At the r2SCAN level, BaBiMgF7 (P21/c) (T = 300 K) shows a median free path (heat carriers) of 5.0 nm, a median speed (heat carriers) of 1.7 km/s and a median lifetime (heat carriers) of 3.0 ps.